crystal, space group, system, method, remark, top optical phonon [cm⁻¹]
InGaPSb, Pmm2, -0.8% biaxial strain in the (001) plane, GGA-PBE, without LO-TO splitting, 292